First-principles data

Eu₃In₂P₄ in Pnnm by optB86b-vdW → spin magnetic moment of Eu 6.72 Bohr magnetons